Simulation summary

[Boltzmann equation in the hybrid HSE06] ScV2O6 (No. 8), temperature: 300: mean width of the phonons, as a share of their frequency, at 300 K by the Boltzmann equation in HSE06 = 5.90 %, share of the lattice thermal conductivity that is tunnelling between modes at 300 K by the Boltzmann equation in HSE06 = 23.35 %
[DD-r²SCANH with spin-orbit coupling] Mg2OSe (No. 59): excess of the least direct gap over the band gap by DD-r2SCANH = 0.03 eV
[r²SCAN+DMFT at 600 K with a fixed double counting] YCoNi (No. 74): daylight transmittance of a metal's 10 nm film by DMFT = 19 %, paramagnet's gap in DMFT's optics = 0.0 eV, weight of the conductivity under 0.5 eV by DMFT, as a share of the bands' = 96 %, absorption coefficient at 5000 nm by DMFT = 27.3 per μm, reflectance at 5000 nm by DMFT = 84 %, solar absorptance of a flat surface by DMFT = 37.4 %
[r²SCAN+U] CaV4O10 (No. 2): largest atomic moment = 0.64 μB, magnetisation = 0.00 T, lead of parallel spins over the best other order = -6 meV per magnetic atom